Calculated properties

SOGGA predicts that cesium hexafluorouranate(V) (R-3, #148) has a second-order elastic constant C44 of 3.15 GPa, a largest local magnetic moment (spin contribution) of 1.069 μ_B, a Voigt-Reuss-Hill Poisson ratio ν_VRH of 0.258, a polycrystalline longitudinal sound velocity of 1.916 km s⁻¹, a polycrystalline shear wave velocity of 1.094 km s⁻¹ and a Debye temperature ΘD from the average sound velocity of 134.7 K.
SevenNet-0+D3(BJ) (machine-learned potential) gives LiScPb2O6 (R3, #146) a second-order elastic constant C44 of 44.56 GPa, a Voigt-Reuss-Hill Poisson ratio ν_VRH of 0.296, a polycrystalline longitudinal sound velocity of 4.534 km s⁻¹, a polycrystalline shear wave velocity of 2.441 km s⁻¹ and a Debye temperature ΘD from the average sound velocity of 348.3 K.
PET-OMat-S (machine-learned potential) predicts that chalcopyrite AgTlTe2 (using the AgInTe2 cell parameters) has a second-order elastic constant C44 of 16.44 GPa, a Voigt-Reuss-Hill Poisson ratio ν_VRH of 0.369, a polycrystalline longitudinal sound velocity of 2.824 km s⁻¹, a polycrystalline shear wave velocity of 1.288 km s⁻¹ and a Debye temperature ΘD from the average sound velocity of 132.1 K.
PET-OMAD-S+D3(BJ) (machine-learned potential) predicts that RbCdCl2Br (P4/mmm) (on the lattice of CsCdCl2Br) has a second-order elastic constant C44 of 9.47 GPa, a Voigt-Reuss-Hill Poisson ratio ν_VRH of 0.309, a polycrystalline longitudinal sound velocity of 3.589 km s⁻¹, a polycrystalline shear wave velocity of 1.886 km s⁻¹ and a Debye temperature ΘD from the average sound velocity of 205.0 K.
PBEsol gives Sc8Ge4TeSe3 (R-3m, #166) (using the Sc8Si4TeSe3 cell parameters) (remark: doubtful: differences from other cells or methods may come from unequal k-meshes, smearings or other settings) a second-order elastic constant C44 of 68.46 GPa.
MACE-MPA-0 (machine-learned potential) gives VCu6In (P4/mmm, #123) (using the VPd6In cell parameters) a second-order elastic constant C44 of 29.10 GPa, a Voigt-Reuss-Hill Poisson ratio ν_VRH of 0.270, a polycrystalline longitudinal sound velocity of 3.264 km s⁻¹, a polycrystalline shear wave velocity of 1.833 km s⁻¹ and a Debye temperature ΘD from the average sound velocity of 242.5 K.
PBEsol predicts that CrCo4Ga3 (P4/mmm, #123) has a second-order elastic constant C44 of 131.5 GPa, a Voigt-Reuss-Hill Poisson ratio ν_VRH of 0.339, a polycrystalline longitudinal sound velocity of 5.851 km s⁻¹, a polycrystalline shear wave velocity of 2.891 km s⁻¹ and a Debye temperature ΘD from the average sound velocity of 429.5 K.
MACE-MPA-0 (machine-learned potential) predicts that K2PbMo2O8 (R-3m) has a second-order elastic constant C44 of 2.15 GPa and a Voigt-Reuss-Hill Poisson ratio ν_VRH of 0.385.